Task: estimate the DFT (r2SCAN) result for trigonal tantalum zirconium titanium nitride (TaZr3Ti2N6) (P-3m1).
Answer: crystallographic density Dx 8.014 g/cc, mean NN distance 2.198 Å, unit-cell parameter a 3.145 Å, lattice parameter c 15.34 Å and mean distance between the tantalum site and the 6 closest atoms 2.196 Å

Experimentally, Zn2SiO4 (willemite, R-3) has a band gap of 5.4 eV.
Task: estimate the PBEsol+D3(BJ) result for Zn2SiO4 (Cmmm).
Answer: theoretical minimum direct energy gap 1.989 eV

Q: What does DFT (r2SCAN) give for rhombohedral yttrium scandium oxide (Y3ScO6) (R-3) (+2% axial strain in the [11-20] direction)?
A: The strain-induced change in total energy is 3.322 meV/atom and the uniaxial stress (+ tensile, − compressive) is 3.779 GPa.

Task: estimate the PET-OMAD-S (machine-learned potential) result for cubic Mg-Cu-Ga compound MgCu2Ga (Fm-3m).
Answer: bulk elastic modulus 93 GPa

Task: estimate the LDA+SOC result for Ti3Au (P4/mmm).
Answer: DOS near EF (about ±0.2 eV) 1.039 states/eV per atom and ⟨vF⟩ 1.931 10⁵ m/s

Task: estimate the PET-OMat-S (machine-learned potential) result for monoclinic Ti-Rh-Zn compound TiRhZn (C2/c) (remark: without LO-TO splitting).
Answer: highest optical phonon frequency at Γ 267 1/cm

Q: What does DFT-PBEsol give for orthorhombic Zn2OS (Pmmn)?
A: The E_f is -0.93 eV atom⁻¹.

Q: What does AM05 give for orthorhombic titanium tantalum germanide (Ti2TaGe6) (C222)?
A: The E_f is -0.48 eV atom⁻¹.